Q: What does r2SCAN+rVV10 give for Na<sub>4</sub>PbGe<sub>2</sub>Se<sub>6</sub> (C2)?
A: The hole mass along an axis tilted 9° from [101] is 0.61 m_e, the b-axis hole mass m<sub>h</sub>,b is 1.9 m_e and the hole mass along an axis tilted 16° from [10−1] is 2.5 m_e.

Q: What does r2SCAN+rVV10 give for La<sub>3</sub>C<sub>2</sub>I<sub>3</sub> (C222<sub>1</sub>)?
A: The ⟨V<sub>Bader</sub>⟩(La) is 23.2 Å3, the ⟨V<sub>Bader</sub>⟩(C) is 16.1 Å3 and the ⟨V<sub>Bader</sub>⟩(I) is 45.0 Å3.

Q: What does r²SCAN give for the strontium manganese platinum arsenide Sr<sub>2</sub>MnPt<sub>3</sub>As<sub>4</sub> (P-4m2)?
A: The product of resistivity and electron mean free path along the least favourable axis is 64.5 ×10⁻¹⁶ Ω m² and the current spin polarization is 30 %.

Task: estimate the r²SCAN result for the manganese zirconium sulfide MnZrS<sub>3</sub> (P2<sub>1</sub>/m).
Answer: hole mass along an axis tilted 4° from [10−1] 1.9 m_e, hole mass along an axis tilted 5° from [101] 2.0 m_e and b-axis hole mass m<sub>h</sub>,b 2.1 m_e

Task: estimate the r²SCAN result for the potassium lead oxide KPbO<sub>2</sub> (P-1).
Answer: C<sub>45</sub> 0.0 GPa, C<sub>46</sub> -2.6 GPa and C<sub>56</sub> 1.6 GPa

Q: What does r²SCAN give for Fe<sub>3</sub>Pd<sub>4</sub>Cu intermetallic (P4/mmm)?
A: The imaginary part of the interband dielectric function at 0.5 eV is 42, the imaginary part of the interband dielectric function at 0.75 eV is 28, the imaginary part of the interband dielectric function at 1 eV is 25, the imaginary part of the interband dielectric function at 1.25 eV is 25, the imaginary part of the interband dielectric function at 1.5 eV is 25 and the imaginary part of the interband dielectric function at 2 eV is 23.

Task: estimate the r2SCAN+rVV10 result for C<sub>14</sub>H<sub>16</sub>CdN<sub>10</sub>O<sub>8</sub> (P-1).
Answer: ⟨V<sub>Bader</sub>⟩(Cd) 15.7 Å3, ⟨V<sub>Bader</sub>⟩(C) 8.6 Å3, ⟨V<sub>Bader</sub>⟩(O) 18.1 Å3, ⟨V<sub>Bader</sub>⟩(N) 13.2 Å3 and ⟨V<sub>Bader</sub>⟩(H) 3.3 Å3

Q: What does r2SCAN+U+rVV10 give for the potassium thallium vanadium chloride K<sub>2</sub>TlVCl<sub>6</sub> (P-1)?
A: The enthalpy of formation is -1.7 eV/atom.

Q: What does r2SCAN+rVV10 give for C<sub>6</sub>H<sub>7</sub>N<sub>3</sub> (P2<sub>1</sub>/c)?
A: The number of electrons in occupied 2p states per C atom is 2.7, the DOS-weighted average of E − E<sub>VBM</sub> over occupied C 2p states is -5.35 eV, the number of electrons in occupied 1s states per H atom is 0.6, the DOS-weighted average of E − E<sub>VBM</sub> over occupied H 1s states is -5.55 eV, the number of electrons in occupied 2p states per N atom is 3.3 and the DOS-weighted average of E − E<sub>VBM</sub> over occupied N 2p states is -3.76 eV.

Q: What does r2SCAN+rVV10 give for C<sub>11</sub>H<sub>16</sub>N<sub>2</sub>O<sub>2</sub>SiW (P-1)?
A: The calculated energy band gap is 2.4 eV.

Task: estimate the r2SCAN+U+rVV10 result for TlMnSbI6 (P312).
Answer: VB1–VB2 splitting in the spin channel of the VBM 0.00 eV

Q: What does r²SCAN give for TiRh<sub>3</sub>Al<sub>2</sub> intermetallic (P4/mmm)?
A: The ⟨V<sub>Bader</sub>⟩(Ti) is 8.9 Å3, the ⟨V<sub>Bader</sub>⟩(Rh) is 20.9 Å3 and the ⟨V<sub>Bader</sub>⟩(Al) is 5.7 Å3.

Q: What does r2SCAN shifted to the HSE06 gap give for SrMoON2 (P1)?
A: The index of refraction at 589 nm for light polarized 46° from the c-axis is 2.99, the real part of the refractive index at 589 nm with the electric field 28° off the b axis is 3.17 and the refractive index at 589 nm in a direction 32° from the a axis is 3.61.

Task: estimate the r²SCAN result for the titanium rhodium carbide Ti<sub>3</sub>RhC (Imma).
Answer: imaginary part of the interband dielectric function at 0.5 eV 35, imaginary part of the interband dielectric function at 0.75 eV 26, imaginary part of the interband dielectric function at 1 eV 34, imaginary part of the interband dielectric function at 1.25 eV 28, imaginary part of the interband dielectric function at 1.5 eV 20 and imaginary part of the interband dielectric function at 2 eV 20

Q: What does r2SCAN shifted to the HSE06 gap give for Ca<sub>3</sub>BiO<sub>3</sub>Cl<sub>3</sub> (Pnma)?
A: The real part of the refractive index for E ∥ a at 589 nm is 1.91, the RI at 589 nm (along b) is 1.91 and the real part of the refractive index for E ∥ c at 589 nm is 1.89.

Task: estimate the HSE result for Ba<sub>2</sub>NCl (R3m).
Answer: calculated energy band gap 2.3 eV

Task: estimate the r²SCAN result for the bismuth copper vanadium oxide Bi<sub>2</sub>CuVO<sub>7</sub> (P-1).
Answer: K<sub>0</sub> 76 GPa

Q: What does r2SCAN+rVV10 give for the cesium silver lanthanum bromide CsAgLaBr<sub>5</sub> (C2/c)?
A: The electron effective mass is 19.00 m_e.

Task: estimate the r2SCAN+rVV10 result for the manganese palladium oxide MnPdO<sub>6</sub> (P1).
Answer: K<sub>0</sub> 53 GPa

Q: What does r²SCAN give for Mn<sub>5</sub>Fe<sub>3</sub> intermetallic (Cmmm)?
A: The net magnetization is 1.1 Bohr magnetons per atom.

Task: estimate the r²SCAN result for the zirconium platinum carbide Zr<sub>6</sub>Pt<sub>2</sub>C (P2<sub>1</sub>/c).
Answer: V<sub>zz</sub>(C) -0.32 ×10²¹ V/m² and asymmetry parameter of the electric field gradient at C 0.41

Task: estimate the r2SCAN+rVV10 result for the cesium lithium bismuth arsenide Cs<sub>2</sub>Li<sub>4</sub>BiAs (Pmm2).
Answer: conduction-band effective mass along b 0.21 m_e, electron effective mass m<sub>e</sub>* along the c direction 0.22 m_e and effective electron mass in the a direction 0.29 m_e

Task: estimate the r2SCAN + spin-orbit coupling result for C<sub>10</sub>H<sub>6</sub>F<sub>4</sub>O<sub>4</sub> (P2<sub>1</sub>/c).
Answer: VB spin splitting 0.00 meV, spin-splitting coefficient α<sub>VB</sub> 0.00 eV Å, SOC-induced conduction-band spin splitting 0.00 meV and conduction-band spin-splitting coefficient α 0.00 eV Å

Q: What does r²SCAN give for the yttrium scandium oxide YSc<sub>2</sub>O<sub>4</sub> (Cmcm)?
A: The volume-normalized absorption cross section of a small nanosphere in water (400–700 nm) is 17 μm²/μm³ and the volume-normalized absorption cross section of a small nanosphere in water (700–1350 nm) is 22 μm²/μm³.